Simulation summary

[r2SCAN with half a core hole] melt-quenched amorphous InGaZnO4 (quench rate 3 K/ps), O atom (neighbours Zn at 2.13 Å (which has 4 O), In at 2.16 Å (5 O), In at 2.16 Å (4 O), In at 2.28 Å (5 O); 2.83 Å from the defect) at an O vacancy (charge +2; the missing O was bonded to 3 In; nearest metals In at 2.2 Å, In at 2.3 Å, In at 2.4 Å, Zn at 2.8 Å and Ga at 3.4 Å), broadened by 1 eV, energy scale aligned to the experimental peak of ZnO (remark: not checked against measurements; a learned potential made the glass; includes a lasting rearrangement of the glass): σ_peak (O K-edge absorption, 1st of 2 peaks) = 1.18 Mb, oxygen K-edge photoabsorption cross section at peak 2 of 2 = 1.14 Mb
[r2SCAN with half a core hole] amorphous In-Zn oxide (In:Zn = 1:2), O atom (of a hydroxyl; neighbours Zn at 2.05 Å (which has 4 O), Zn at 2.10 Å (5 O), In at 2.30 Å (6 O); H at 0.969 Å; 0.97 Å from the defect) at interstitial H (charge +1; as a hydroxyl; nearest metals Zn at 2.4 Å, Zn at 2.5 Å, Zn at 2.6 Å, Zn at 2.7 Å and In at 2.7 Å), 1 eV broadening, energy scale calibrated to ZnO's measured peak (remark: not checked against measurements; a learned potential made the glass): σ_peak (O K-edge absorption, 1st of 4 peaks) = 1.08 Mb, oxygen K-edge photoabsorption cross section at peak 2 of 4 = 1.26 Mb, photoabsorption cross-section σ at the 3rd of 4 O K-edge peaks = 0.65 Mb, oxygen K-edge X-ray absorption cross section at peak 4 of 4 = 0.62 Mb
[LAK with a full core hole on r2SCAN geometries] amorphous In-Ga oxide (In:Ga = 1:2), O atom (neighbours Ga at 1.86 Å (which has 4 O), In at 2.06 Å (4 O), In at 2.14 Å (5 O)), defect-free, quenched sample 8, 1 eV broadening, energy scale calibrated to ZnO's measured peak (remark: not checked against measurements; a learned potential made the glass): σ_peak (O K-edge absorption, 1st of 3 peaks) = 0.93 Mb, oxygen K-edge photoabsorption cross section at peak 2 of 3 = 0.75 Mb, photoabsorption cross-section σ at the 3rd of 3 O K-edge peaks = 0.52 Mb
[LAK with a full core hole on r2SCAN geometries] amorphous multicomponent oxide with In, Ga and Zn cations in a mole ratio of 4:1:1, O atom (of a hydroxyl; neighbours In at 2.11 Å (which has 6 O), In at 2.29 Å (6 O), In at 2.38 Å (6 O); H at 0.980 Å; 0.98 Å from the defect) at interstitial H (charge +1; as a hydroxyl; nearest metals In at 2.4 Å, In at 2.6 Å, In at 2.7 Å, Ga at 2.8 Å and Ga at 2.8 Å), broadened by 1 eV, energy scale aligned to the experimental peak of ZnO (remark: not checked against measurements; a learned potential made the glass; includes a lasting rearrangement of the glass): σ_peak (O K-edge absorption, 1st of 2 peaks) = 0.89 Mb, oxygen K-edge photoabsorption cross section at peak 2 of 2 = 1.25 Mb
[r2SCAN with a full core hole] a-GaZnO (Ga:Zn = 5:1), O atom (neighbours Ga at 1.84 Å (which has 4 O), Zn at 2.04 Å (3 O), Zn at 2.06 Å (4 O), Zn at 2.10 Å (5 O); 2.65 Å from the defect) at an O vacancy (charge 0; the missing O was bonded to 1 Ga and 2 Zn; nearest metals Ga at 1.5 Å, Zn at 1.6 Å, Zn at 2.5 Å, Ga at 3.2 Å and Ga at 3.5 Å), broadened by 1 eV, energy scale aligned to the experimental peak of ZnO (remark: not checked against measurements; a learned potential made the glass): σ_peak (O K-edge absorption, 1st of 5 peaks) = 1.05 Mb, oxygen K-edge photoabsorption cross section at peak 2 of 5 = 1.04 Mb, photoabsorption cross-section σ at the 3rd of 5 O K-edge peaks = 0.76 Mb, oxygen K-edge X-ray absorption cross section at peak 4 of 5 = 0.64 Mb, oxygen K-edge X-ray absorption cross section at peak 5 of 5 = 0.36 Mb
[LAK with a full core hole on r2SCAN geometries] a-InGaO (In:Ga = 1:5), O atom (neighbours Ga at 1.85 Å (which has 4 O), Ga at 1.91 Å (4 O), Ga at 1.96 Å (4 O); 2.23 Å from the defect) at an O vacancy (charge +2; the missing O was bonded to 3 Ga; nearest metals Ga at 1.8 Å, Ga at 2.3 Å, Ga at 2.4 Å, Ga at 2.5 Å and In at 3.5 Å), broadened by 1 eV, energy scale aligned to the experimental peak of ZnO (remark: not checked against measurements; a learned potential made the glass): σ_peak (O K-edge absorption, 1st of 2 peaks) = 1.46 Mb, oxygen K-edge photoabsorption cross section at peak 2 of 2 = 0.73 Mb
[r2SCAN with a full core hole] amorphous In-Ga-Zn oxide (In:Ga:Zn = 1:4:1), O atom (neighbours Ga at 1.86 Å (which has 4 O), Ga at 1.96 Å (3 O), In at 2.14 Å (6 O); 2.28 Å from the defect) at an O vacancy (charge 0; the missing O was bonded to 3 Ga; nearest metals Ga at 1.2 Å, Ga at 1.7 Å, Ga at 3.0 Å, Zn at 3.1 Å and Ga at 3.5 Å), 1 eV broadening, energy scale calibrated to ZnO's measured peak (remark: not checked against measurements; a learned potential made the glass): σ_peak (O K-edge absorption, 1st of 3 peaks) = 1.36 Mb, oxygen K-edge photoabsorption cross section at peak 2 of 3 = 0.75 Mb, photoabsorption cross-section σ at the 3rd of 3 O K-edge peaks = 0.46 Mb
[LAK with a full core hole on r2SCAN geometries] amorphous multicomponent oxide with In, Ga and Zn cations in a mole ratio of 4:2:3, O atom (of a hydroxyl; neighbours Zn at 1.98 Å (which has 4 O), In at 2.17 Å (5 O), In at 2.58 Å (5 O); H at 0.982 Å; 0.98 Å from the defect) at interstitial H (charge +1; as a hydroxyl; nearest metals Zn at 2.5 Å, In at 2.6 Å, In at 2.9 Å, In at 3.1 Å and Ga at 3.2 Å), broadened by 1 eV, energy scale aligned to the experimental peak of ZnO (remark: not checked against measurements; a learned potential made the glass): σ_peak (O K-edge absorption, 1st of 2 peaks) = 0.80 Mb, oxygen K-edge photoabsorption cross section at peak 2 of 2 = 1.44 Mb
[r2SCAN with a full core hole] a-InGaO (In:Ga = 2:1), O atom (neighbours Ga at 1.93 Å (which has 6 O), Ga at 2.02 Å (5 O), In at 2.22 Å (6 O), In at 2.23 Å (6 O); 3.0 Å from the defect) at an O vacancy (charge +2; the missing O was bonded to 2 In and 1 Ga; nearest metals Ga at 2.0 Å, In at 2.2 Å, In at 2.6 Å, In at 3.0 Å and Ga at 3.4 Å), broadened by 1 eV, energy scale aligned to the experimental peak of ZnO (remark: not checked against measurements; a learned potential made the glass): σ_peak (O K-edge absorption, 1st of 3 peaks) = 0.75 Mb, oxygen K-edge photoabsorption cross section at peak 2 of 3 = 0.78 Mb, photoabsorption cross-section σ at the 3rd of 3 O K-edge peaks = 1.14 Mb
[r2SCAN with a full core hole] amorphous Ga2O3, O atom (neighbours Ga at 1.85 Å (which has 4 O), Ga at 1.87 Å (4 O), Ga at 1.93 Å (4 O)), defect-free, quenched sample 6, 1 eV broadening, energy scale calibrated to ZnO's measured peak (remark: not checked against measurements; a learned potential made the glass): σ_peak (O K-edge absorption, 1st of 3 peaks) = 1.14 Mb, oxygen K-edge photoabsorption cross section at peak 2 of 3 = 1.41 Mb, photoabsorption cross-section σ at the 3rd of 3 O K-edge peaks = 0.49 Mb
[r2SCAN with half a core hole] a-InZnO (In:Zn = 1:3), O atom (neighbours Zn at 1.95 Å (which has 4 O), Zn at 2.14 Å (5 O), In at 2.24 Å (5 O), In at 2.27 Å (6 O)), no defects, quench #6, broadening = 1 eV, energy calibrated to expt. ZnO peak (remark: not checked against measurements; a learned potential made the glass): σ_peak (O K-edge absorption, 1st of 3 peaks) = 1.09 Mb, oxygen K-edge photoabsorption cross section at peak 2 of 3 = 1.16 Mb, photoabsorption cross-section σ at the 3rd of 3 O K-edge peaks = 0.60 Mb
[r2SCAN with half a core hole] amorphous multicomponent oxide with In, Ga and Zn cations in a mole ratio of 2:1:3, O atom (neighbours Zn at 1.81 Å (which has 3 O), Zn at 1.85 Å (4 O), Zn at 1.94 Å (4 O)), no defects, quench #5, broadening = 1 eV, energy calibrated to expt. ZnO peak (remark: not checked against measurements; a learned potential made the glass): σ_peak (O K-edge absorption, 1st of 3 peaks) = 0.79 Mb, oxygen K-edge photoabsorption cross section at peak 2 of 3 = 1.14 Mb, photoabsorption cross-section σ at the 3rd of 3 O K-edge peaks = 0.70 Mb
[LAK with a full core hole on r2SCAN geometries] amorphous multicomponent oxide with In, Ga and Zn cations in a mole ratio of 3:2:1, O atom (neighbours Ga at 1.81 Å (which has 4 O), In at 2.14 Å (6 O), In at 2.21 Å (5 O); 3.12 Å from the defect) at an O vacancy (charge 0; the missing O was bonded to 1 In, 1 Ga and 2 Zn; nearest metals Ga at 1.7 Å, Zn at 2.0 Å, In at 2.4 Å, Zn at 2.5 Å and Ga at 3.2 Å), broadened by 1 eV, energy scale aligned to the experimental peak of ZnO (remark: not checked against measurements; a learned potential made the glass): σ_peak (O K-edge absorption, 1st of 3 peaks) = 0.94 Mb, oxygen K-edge photoabsorption cross section at peak 2 of 3 = 0.88 Mb, photoabsorption cross-section σ at the 3rd of 3 O K-edge peaks = 0.44 Mb
[LAK with a full core hole on r2SCAN geometries] amorphous In-Zn oxide (In:Zn = 5:1), O atom (neighbours Zn at 1.99 Å (which has 4 O), In at 2.10 Å (5 O), In at 2.20 Å (5 O), In at 2.38 Å (5 O); 3.97 Å from the defect) at an O vacancy (charge +2; the missing O was bonded to 4 In; nearest metals In at 2.2 Å, In at 2.2 Å, In at 2.4 Å, In at 2.4 Å and In at 3.0 Å), 1 eV broadening, energy scale calibrated to ZnO's measured peak (remark: not checked against measurements; a learned potential made the glass): σ_peak (O K-edge absorption, 1st of 3 peaks) = 1.05 Mb, oxygen K-edge photoabsorption cross section at peak 2 of 3 = 0.73 Mb, photoabsorption cross-section σ at the 3rd of 3 O K-edge peaks = 0.48 Mb
[r2SCAN with a full core hole] amorphous Ga-Zn oxide (Ga:Zn = 1:1), O atom (neighbours Ga at 1.83 Å (which has 4 O), Ga at 1.93 Å (4 O), Ga at 1.97 Å (4 O); 2.11 Å from the defect) at an O vacancy (charge +2; the missing O was bonded to 2 Ga and 1 Zn; nearest metals Ga at 1.8 Å, Zn at 2.5 Å, Ga at 2.6 Å, Ga at 2.7 Å and Ga at 3.4 Å), 1 eV broadening, energy scale calibrated to ZnO's measured peak (remark: not checked against measurements; a learned potential made the glass; includes a lasting rearrangement of the glass): σ_peak (O K-edge absorption, 1st of 3 peaks) = 1.23 Mb, oxygen K-edge photoabsorption cross section at peak 2 of 3 = 1.01 Mb, photoabsorption cross-section σ at the 3rd of 3 O K-edge peaks = 0.39 Mb
[r2SCAN with a full core hole] amorphous In-Ga-Zn oxide (In:Ga:Zn = 3:1:2), O atom (neighbours In at 2.04 Å (which has 6 O), In at 2.08 Å (6 O), In at 2.19 Å (6 O)), defect-free, quenched sample 7, 1 eV broadening, energy scale calibrated to ZnO's measured peak (remark: not checked against measurements; a learned potential made the glass): σ_peak (O K-edge absorption, 1st of 2 peaks) = 1.16 Mb, oxygen K-edge photoabsorption cross section at peak 2 of 2 = 0.78 Mb
[r2SCAN with half a core hole] amorphous In-Ga oxide (In:Ga = 1:1), O atom (neighbours In at 2.05 Å (which has 4 O), In at 2.16 Å (5 O), In at 2.31 Å (6 O), In at 2.35 Å (6 O); 2.18 Å from the defect) at an O vacancy (charge +2; the missing O was bonded to 3 In and 1 Ga; nearest metals In at 2.4 Å, In at 2.4 Å, Ga at 2.5 Å, In at 2.6 Å and Ga at 3.1 Å), 1 eV broadening, energy scale calibrated to ZnO's measured peak (remark: not checked against measurements; a learned potential made the glass; includes a lasting rearrangement of the glass): σ_peak (O K-edge absorption, 1st of 3 peaks) = 1.27 Mb, oxygen K-edge photoabsorption cross section at peak 2 of 3 = 0.76 Mb, photoabsorption cross-section σ at the 3rd of 3 O K-edge peaks = 0.63 Mb
[r2SCAN with half a core hole] amorphous Ga-Zn oxide (Ga:Zn = 1:2), O atom (neighbours Ga at 1.78 Å (which has 3 O), Zn at 1.94 Å (4 O), Zn at 2.05 Å (4 O); 2.56 Å from the defect) at an O vacancy (charge +2; the missing O was bonded to 1 Ga and 2 Zn; nearest metals Zn at 2.1 Å, Zn at 2.1 Å, Ga at 2.5 Å, Zn at 2.9 Å and Zn at 3.3 Å), 1 eV broadening, energy scale calibrated to ZnO's measured peak (remark: not checked against measurements; a learned potential made the glass; includes a lasting rearrangement of the glass): σ_peak (O K-edge absorption, 1st of 4 peaks) = 1.04 Mb, oxygen K-edge photoabsorption cross section at peak 2 of 4 = 0.93 Mb, photoabsorption cross-section σ at the 3rd of 4 O K-edge peaks = 0.80 Mb, oxygen K-edge X-ray absorption cross section at peak 4 of 4 = 0.52 Mb
[r2SCAN with a full core hole] amorphous multicomponent oxide with In, Ga and Zn cations in a mole ratio of 1:3:6, O atom (neighbours Ga at 1.84 Å (which has 4 O), Ga at 1.89 Å (4 O), Zn at 2.01 Å (5 O)), no defects, quench #5, broadening = 1 eV, energy calibrated to expt. ZnO peak (remark: not checked against measurements; a learned potential made the glass): σ_peak (O K-edge absorption, 1st of 2 peaks) = 1.13 Mb, oxygen K-edge photoabsorption cross section at peak 2 of 2 = 0.50 Mb
[r2SCAN with a full core hole] amorphous multicomponent oxide with In, Ga and Zn cations in a mole ratio of 1:2:1, O atom (neighbours Ga at 1.77 Å (which has 3 O), Zn at 1.98 Å (4 O), In at 2.10 Å (5 O); 3.03 Å from the defect) at an O vacancy (charge 0; the missing O was bonded to 1 In and 2 Ga; nearest metals Ga at 1.6 Å, In at 1.9 Å, Ga at 2.4 Å, Zn at 2.8 Å and In at 3.6 Å), broadened by 1 eV, energy scale aligned to the experimental peak of ZnO (remark: not checked against measurements; a learned potential made the glass): σ_peak (O K-edge absorption, 1st of 3 peaks) = 0.92 Mb, oxygen K-edge photoabsorption cross section at peak 2 of 3 = 1.08 Mb, photoabsorption cross-section σ at the 3rd of 3 O K-edge peaks = 0.38 Mb
[r2SCAN with a full core hole] In2O3 (amorphous), mean spectrum of 8 random O atoms, no defects, quench #7, broadening = 1 eV, energy calibrated to expt. ZnO peak (remark: not checked against measurements; a learned potential made the glass): σ_peak (O K-edge absorption, 1st of 2 peaks) = 1.03 Mb, oxygen K-edge photoabsorption cross section at peak 2 of 2 = 0.74 Mb
[r2SCAN with a full core hole] amorphous In-Zn oxide (In:Zn = 1:5), O atom (of a hydroxyl; neighbours Zn at 2.03 Å (which has 4 O), In at 2.24 Å (6 O), In at 2.26 Å (5 O); H at 1.011 Å; 1.01 Å from the defect) at interstitial H (charge +1; as a hydroxyl; nearest metals Zn at 2.3 Å, Zn at 2.4 Å, In at 2.5 Å, In at 2.7 Å and Zn at 2.9 Å), 1 eV broadening, energy scale calibrated to ZnO's measured peak (remark: not checked against measurements; a learned potential made the glass): σ_peak (O K-edge absorption, 1st of 2 peaks) = 0.66 Mb, oxygen K-edge photoabsorption cross section at peak 2 of 2 = 1.74 Mb
[r2SCAN with a full core hole] amorphous multicomponent oxide with In, Ga and Zn cations in a mole ratio of 2:3:1, O atom (neighbours Ga at 1.85 Å (which has 4 O), Ga at 1.91 Å (4 O), In at 2.29 Å (5 O); 1.82 Å from the defect) at an O vacancy (charge +2; the missing O was bonded to 1 In, 2 Ga and 1 Zn; nearest metals Ga at 1.9 Å, Ga at 2.2 Å, Zn at 2.3 Å, In at 2.7 Å and Ga at 3.0 Å), broadened by 1 eV, energy scale aligned to the experimental peak of ZnO (remark: not checked against measurements; a learned potential made the glass): σ_peak (O K-edge absorption, 1st of 4 peaks) = 1.08 Mb, oxygen K-edge photoabsorption cross section at peak 2 of 4 = 0.82 Mb, photoabsorption cross-section σ at the 3rd of 4 O K-edge peaks = 0.58 Mb, oxygen K-edge X-ray absorption cross section at peak 4 of 4 = 0.41 Mb
[r2SCAN with a full core hole] amorphous multicomponent oxide with In, Ga and Zn cations in a mole ratio of 1:3:2, O atom (neighbours Ga at 1.88 Å (which has 4 O), Zn at 1.99 Å (4 O), Zn at 2.08 Å (5 O), Zn at 2.20 Å (4 O); 2.79 Å from the defect) at an O vacancy (charge 0; the missing O was bonded to 2 In and 2 Zn; nearest metals Zn at 1.4 Å, In at 1.8 Å, Zn at 2.3 Å, In at 3.1 Å and Zn at 3.2 Å), broadened by 1 eV, energy scale aligned to the experimental peak of ZnO (remark: not checked against measurements; a learned potential made the glass): σ_peak (O K-edge absorption, 1st of 4 peaks) = 1.23 Mb, oxygen K-edge photoabsorption cross section at peak 2 of 4 = 0.73 Mb, photoabsorption cross-section σ at the 3rd of 4 O K-edge peaks = 0.49 Mb, oxygen K-edge X-ray absorption cross section at peak 4 of 4 = 0.48 Mb